Computed values

NiRh2S4 (I41/amd, no. 141), bismuth dopant on a nickel site, on 1 of 4 sublattice sites | DFT (PBEsol) | substitution energy E_sub 1.9 eV